Simulation summary

At the r2SCAN level, ordered Hf₁.₅Zr₀.₅Ga (space group #42) shows an elastic constant (C44) of 51.2 GPa, an elastic constant (C55) of 91.5 GPa and an elastic constant (C66) of 95.1 GPa.

At the r2SCAN level, Sc₅Ir₄In (space group #123) shows a nearest neighbours (Sc–Ir) of 2.76 Å and a nearest neighbours (In–In) of 3.15 Å.

According to r2SCAN, Y3FeSi3 (space group C2/m) has an elastic constant (C11) of 175 GPa, an elastic constant (C12) of 54.8 GPa, an elastic constant (C13) of 32.1 GPa, an elastic constant (C22) of 178 GPa, an elastic constant (C23) of 56.0 GPa and an elastic constant (C33) of 192 GPa.

According to r2SCAN, BaEuAg₂Se₂F₂ (space group #99) has a mean Bader charge (Ag) of 0.23 e, a mean Bader charge (Ba) of 1.57 e, a mean Bader charge (Eu) of 1.63 e, a mean Bader charge (Se) of -0.98 e and a mean Bader charge (F) of -0.85 e.

According to HSE06, Tl3Y2BiS6 (space group C2/m) has a calculated least direct gap of 2.38 eV, a calculated band gap with spin-orbit coupling of 1.21 eV and a calculated least direct gap with spin-orbit coupling of 2.01 eV.

At the r2SCAN level, Ce₂Co₃Si₅ (space group #72) shows a largest spin moment within a sphere of 0.79 μB.

At the r2SCAN level, Sr3Zn2Si4 (space group C2/m) shows an elastic constant (C44) of 54.1 GPa, an elastic constant (C55) of 51.1 GPa, an elastic constant (C66) of 49.3 GPa, an elastic constant (C15) of -10.1 GPa, an elastic constant (C25) of -5.4 GPa and an elastic constant (C35) of -17.4 GPa.

According to r2SCAN, FeCu₅Ga₂ (space group #123) has a volume of 12 Å³/atom.

At the r2SCAN+rVV10 level, C₁₂H₁₀Li₂N₄O₁₀ (space group #11) shows a gap slope with pressure of -39.2 meV/GPa, a calculated gap slope with log volume of 1.00 eV, a calculated least direct gap slope with log volume of 0.91 eV and a hydrostatic bulk modulus of 25.6 GPa.

According to r2SCAN, Mg₅NiAg₄ (space group #123) has a bulk modulus of 75 GPa.

At the r2SCAN+U level, Rb₂NaCeBr₆ (space group #14) shows a distance to the next valence band of its spin of 0.00 eV and a distance to the valence top of the other spin of 1.55 eV.

At the r2SCAN+rVV10 level, AgBSe₂ (space group #12) shows an elastic constant (C44) of 4.2 GPa, an elastic constant (C55) of 6.8 GPa, an elastic constant (C66) of 15.4 GPa, an elastic constant (C15) of -2.8 GPa, an elastic constant (C25) of -5.2 GPa and an elastic constant (C35) of -5.6 GPa.

According to r2SCAN+rVV10, Ba3RhBi (space group Pm-3m) has a states at the Fermi level of 0.20 per eV per atom.

According to r2SCAN, La2CoPdN (space group P4/mmm) has a plasma frequency of 3.10 eV, a rms Fermi velocity of 4.61 ×10⁵ m/s, a resistivity times mean free path of 24.8 ×10⁻¹⁶ Ω m², a lowest plasma frequency of 2.89 eV, a highest plasma frequency of 3.48 eV and a resistivity times mean free path along best axis of 20.4 ×10⁻¹⁶ Ω m².

According to r2SCAN+rVV10, BaTeS₃ (space group #33) has a calculated least direct gap with spin-orbit coupling of 1.44 eV.

According to HSE06, BaAg₂SiTeSe₃ (space group #1) has a calculated band gap of 1.1 eV.

At the r2SCAN level, Ti4MnGa3 (space group Pmm2) shows a states at the Fermi level per eV per atom of its element (Ti 3d) of 0.97, a states at the Fermi level per eV per atom of its element (Mn 3d) of 0.59, a states at the Fermi level per eV per atom of its element (Ga 4s) of 0.013 and a states at the Fermi level per eV per atom of its element (Ga 4p) of 0.17.

According to r2SCAN, MgV₄Ru₅ (space group #123) has a mean Bader charge (Mg) of 1.57 e, a mean Bader charge (V) of 1.14 e and a mean Bader charge (Ru) of -1.23 e.

According to r2SCAN, Sc₃AuO (space group #127) (remark: metallic, and in good metals electrons carry most of the heat) has a bulk over shear modulus of 1.63, a longitudinal sound speed of 5.72 km/s, a transverse sound speed of 3.33 km/s, a mean sound speed of 3.69 km/s, a Debye temperature of 431 K and a minimum lattice thermal conductivity of 1.1 W/(m K).

According to HSE06, K3Tl2NpS6 (space group C2/m) has a calculated band gap of 0.0 eV.

According to r2SCAN+rVV10, SrCaSe2 (space group P63/mmc) has a mean electron mass of 0.49 m_e.

According to HSE06, C₁₃H₈ClNO₃ (space group #2) has a calculated least direct gap of 2.87 eV and a calculated band gap with spin-orbit coupling of 2.87 eV.

According to HSE06, La₂WN₄ (space group #70) has a calculated least direct gap of 2.62 eV, a calculated band gap with spin-orbit coupling of 2.41 eV and a calculated least direct gap with spin-orbit coupling of 2.62 eV.

According to r2SCAN, Y₂Sc₂Sn₂O (space group #139) has a colour CIELAB (L*) of 75, a colour CIELAB (a*) of -4, a colour CIELAB (b*) of 11 and a colour CIELAB (C*) of 11.

At the r2SCAN+U+rVV10 level, RbMn₂PuBr₈ (space group #147) shows an electron density of states mass of 17 m_e, an effective density of conduction states at 300 K of 1.7e+21 per cm³, a distance to the next conduction band of its spin of 0.02 eV, a hole density of states mass of 19 m_e, an effective density of valence states at 300 K of 2.1e+21 per cm³ and a distance to the next valence band of its spin of 0.19 eV.

According to r2SCAN, NbMn₂Ga₅ (space group #139) (remark: metallic, and in good metals electrons carry most of the heat) has a bulk over shear modulus of 1.68, a longitudinal sound speed of 5.06 km/s, a transverse sound speed of 2.92 km/s, a mean sound speed of 3.24 km/s, a Debye temperature of 394 K and a minimum lattice thermal conductivity of 1.0 W/(m K).

According to r2SCAN, Ni₅Rh₄ (space group #139) has a site moments (Rh) of 0.93 μB.

According to r2SCAN, NaV₂Se₃S (space group #6) has a volume of 22 Å³/atom.

According to r2SCAN+rVV10, Rb4KTl3I8 (space group R-3m) has a mean Bader charge (Rb) of 0.82 e, a mean Bader charge (K) of 0.83 e, a mean Bader charge (Tl) of 0.60 e and a mean Bader charge (I) of -0.74 e.

According to r2SCAN, YPtAl5 (space group P4/mmm) has an absorption of a small sphere in water (400 to 700 nm) of 15 μm²/μm³ and an absorption of a small sphere in water (700 to 1350 nm) of 5.6 μm²/μm³.

At the r2SCAN+rVV10 level, CsAlP₂Se₇ (space group #5) shows a mean Bader basin volume (Cs) of 38.8 Å³, a mean Bader basin volume (Al) of 5.6 Å³, a mean Bader basin volume (P) of 15.0 Å³ and a mean Bader basin volume (Se) of 34.3 Å³.

According to r2SCAN, Zr₆BP₂ (space group #189) has a plasma frequency of 2.39 eV, a rms Fermi velocity of 4.41 ×10⁵ m/s, a resistivity times mean free path of 39.2 ×10⁻¹⁶ Ω m², a lowest plasma frequency of 1.42 eV, a highest plasma frequency of 3.62 eV and a resistivity times mean free path along best axis of 17.6 ×10⁻¹⁶ Ω m².